Calculated properties

According to LDA, Al2Cs3F9 (R3m) has an energy of formation of -3.5 eV per atom.

As measured, Pd3Si (cementite (D011), Pnma) has a density of 10.12 g/cm³ (calculated from X-ray cell). At the r2SCAN level, Fe3C-type Pd3Si (non-spin-polarized) shows a density of 9.94 g/cm³, a cohesive energy of 4.85 eV/atom and a states at Fermi level of 0.203 per eV per atom.

According to PBE force theorem, Fe3Co (P4/mmm) (transition: Curie) has a Curie-Weiss temperature by the force theorem of 2056 K, a magnon bandwidth by the force theorem of 970 meV and a spin-wave stiffness by the force theorem of 489 meV Å².

According to r2SCAN, Mn2WB2 (P42/mnm) has an energy of formation of -0.4 eV per atom.

At the r²SCANh level, Mg2BaSb2 (P-3m1) shows an energy of formation of -1.0 eV per atom.

At the r2SCAN level, GdRb3O3 (Cmce) shows an energy of formation of -2.1 eV per atom.

At the r2SCAN level, BaAl2Si2 (P-3m1) shows a net moment of 0.0 μB per atom.

At the r2SCAN level, MgCu2O4 (P-1) shows a net moment of 0.0 μB per atom.

According to r2SCAN, NiEuGe (P21/c) has a volume of 20 Å³ per atom.

According to r2SCAN, K2CuScF6 (Fm-3m) has a net moment of 0.0 μB per atom.

Measurements on Ba3As2O8 (R-3m) find a formation enthalpy of -3421.7 kJ/mol (298.15 K). According to PBEsol, Ba3As2O8 (R-3m) has an energy of formation of -2.4 eV per atom.

According to r²SCAN+rVV10, Ag2NaSI (Fmm2) has a net moment of 0.0 μB per atom.

At the r²SCANh level, AcRa2SbO6 (R3) shows a calculated band gap of 4.3 eV.

At the r2SCAN level, ZrY2O5 (Cmc21) shows an energy of formation of -3.8 eV per atom.

At the r2SCAN level, TiSrSiO5 (C2/c) shows a calculated least direct gap of 3.41 eV.

At the HSEsol level, TiIn2Cl6 (Fm-3m) shows a calculated band gap of 2.2 eV.

According to r2SCAN, Ga2EuH8 (I-4) has a net moment of 0.6 μB per atom.

According to r²SCAN+U+rVV10, MoPdAgCl6 (P21212) has an energy of formation of -0.9 eV per atom.

At the r²SCAN+rVV10 level, V3Li5O8 (F222) shows a largest atomic moment of 1.11 μB, a magnetisation of 0.18 T and a lead of parallel spins over the best other order of -18 meV per magnetic atom.

At the r²SCAN+rVV10 level, MnPbI4 (P2/m) shows a calculated band gap of 2.7 eV.

According to PBEsol, Sn2Ti6N (P-3m1) has a volume of 16 Å³ per atom.

According to the learned potential PET-OMATPES, at its own relaxed structure and not DFT's, MnCsTe2 (I-4m2) has a volume, as a learned potential alone relaxes it of 38.14 Å³ per atom, a formation energy, as a learned potential alone relaxes it of -0.826 eV per atom and an energy above rivals, as a learned potential alone relaxes it of 103 meV per atom.

At the r²SCAN+U level, Mn7Pr8GeO24 (P-1) shows an energy of formation of -2.9 eV per atom.

According to HSE06, Al2SrC2 (P-3m1) has a calculated least direct gap of 2.15 eV, a density of 3.92 g/cm³ and an energy above competing phases of 31 meV/atom.